Calculated properties

We ran r2SCAN on CrIr3 in Pm-3m and found that its relative volume expansion due to spin polarization is 1.89 % and its ΣM is 0.36 %.